DFT results

We ran r²SCAN on ScMgPd (space group Cmcm) and found that its interband contribution to ε$_2$ at 0.5 eV is 63, its interband contribution to ε$_2$ at 0.75 eV is 42, its interband contribution to ε$_2$ at 1 eV is 27, its interband contribution to ε$_2$ at 1.25 eV is 24, its interband contribution to ε$_2$ at 1.5 eV is 15 and its interband contribution to ε$_2$ at 2 eV is 11. We ran r²SCAN on MgMoNi$_{14}$ (space group P4/mmm) and found that its E$_{form}$ is -0.01 eV atom⁻¹. We ran r²SCAN on SrPtWO$_6$ (space group P312) and found that its effective mass of electrons in the (001) plane is 2.6 m0 and its effective electron mass in the c direction is 18 m0. When BaRuO5 (space group R-3c) is calculated with r2SCAN shifted to the HSE06 gap, the refractive index in the long-wavelength limit is 2.45, the ion-clamped dielectric constant is 5.99, the 589 nm refractive index is 3.00, the long-wavelength birefringence is 0.253, the birefringence at 589 nm is 0.538 and the threshold energy for direct absorption of 1 per micrometer is 2.20 eV. We ran r²SCAN on ReB2-type RuB$_2$ (space group P6$_3$/mmc) and found that its nearest-neighbour spacing d(B–B) is 1.85 Å and its minimum ruthenium–boron bond distance d$_{min}$ is 2.19 Å. We ran GW (G0W0 from r2SCAN) on zircon-type ScAsO$_4$ (space group I4$_1$/amd) and found that its calculated electronic band gap is 6.88 eV. We ran r²SCAN on ZnIn$_4$Ga (space group I422) and found that its interband contribution to ε$_2$ at 3 eV is 5.3 and its interband contribution to ε$_2$ at 5 eV is 1.0. We ran r²SCAN on La2Rh2Au (space group Cmmm) and found that its bandgap calculated with spin–orbit coupling (SOC) is 0.00 eV.